Calculated properties

compound; space group; method; result
Ba3Al2Sn4; C2/m; r2SCAN meta-GGA; "solar-weighted absorptance of an optically thick sample 50 %; visible light transmission (VLT) through a 10 nm film 20 %; width of the photon-energy range with hyperbolic dispersion 0.00 eV; absorptive part ε2 of the interband dielectric function averaged from 800 to 2500 nm 16"
SrCu2SeS; Cmcm; r2SCAN meta-GGA; "solar-weighted absorptance of an optically thick sample 69 %; visible light transmission (VLT) through a 10 nm film 50 %; width of the photon-energy range with hyperbolic dispersion 0.00 eV; absorptive part ε2 of the interband dielectric function averaged from 800 to 2500 nm 4.8"
Ti3Ni4Ge2Si2; Immm; r2SCAN meta-GGA; "solar-weighted absorptance of an optically thick sample 46 %; visible light transmission (VLT) through a 10 nm film 22 %; width of the photon-energy range with hyperbolic dispersion 0.00 eV; absorptive part ε2 of the interband dielectric function averaged from 800 to 2500 nm 34"
AgTeF6; P-31c; r2SCAN meta-GGA; "solar-weighted absorptance of an optically thick sample 77 %; visible light transmission (VLT) through a 10 nm film 93 %; width of the photon-energy range with hyperbolic dispersion 0.09 eV; absorptive part ε2 of the interband dielectric function averaged from 800 to 2500 nm 0.89"
BaSrCuGe3; Fmmm; r2SCAN meta-GGA; "solar-weighted absorptance of an optically thick sample 56 %; visible light transmission (VLT) through a 10 nm film 29 %; width of the photon-energy range with hyperbolic dispersion 0.00 eV; absorptive part ε2 of the interband dielectric function averaged from 800 to 2500 nm 16"
Zr2Ir3Al9; Cmcm; r2SCAN meta-GGA; "solar-weighted absorptance of an optically thick sample 48 %; visible light transmission (VLT) through a 10 nm film 19 %; width of the photon-energy range with hyperbolic dispersion 0.00 eV; absorptive part ε2 of the interband dielectric function averaged from 800 to 2500 nm 20"
PrAuSn; P63mc; r2SCAN meta-GGA; "solar-weighted absorptance of an optically thick sample 46 %; visible light transmission (VLT) through a 10 nm film 18 %; width of the photon-energy range with hyperbolic dispersion 0.00 eV; absorptive part ε2 of the interband dielectric function averaged from 800 to 2500 nm 17"
C2H12FeN10O6; P-1; r2SCAN+rVV10; "solar-weighted absorptance of an optically thick sample 88 %; visible light transmission (VLT) through a 10 nm film 94 %; width of the photon-energy range with hyperbolic dispersion 0.53 eV; absorptive part ε2 of the interband dielectric function averaged from 800 to 2500 nm 0.08"
La4BiAs2P; P2/m; r2SCAN+rVV10; "solar-weighted absorptance of an optically thick sample 64 %; visible light transmission (VLT) through a 10 nm film 48 %; width of the photon-energy range with hyperbolic dispersion 0.00 eV; absorptive part ε2 of the interband dielectric function averaged from 800 to 2500 nm 10"
ScAuGe; Pnma; r2SCAN meta-GGA; "solar-weighted absorptance of an optically thick sample 46 %; visible light transmission (VLT) through a 10 nm film 18 %; width of the photon-energy range with hyperbolic dispersion 0.00 eV; absorptive part ε2 of the interband dielectric function averaged from 800 to 2500 nm 23"
CuAsF6; Fm-3m; r2SCAN meta-GGA; "solar-weighted absorptance of an optically thick sample 77 %; visible light transmission (VLT) through a 10 nm film 72 %; absorptive part ε2 of the interband dielectric function averaged from 800 to 2500 nm 3.4"
CaSn3Se4; Cmmm; r2SCAN+rVV10; "solar-weighted absorptance of an optically thick sample 54 %; visible light transmission (VLT) through a 10 nm film 22 %; width of the photon-energy range with hyperbolic dispersion 0.00 eV; absorptive part ε2 of the interband dielectric function averaged from 800 to 2500 nm 8.4"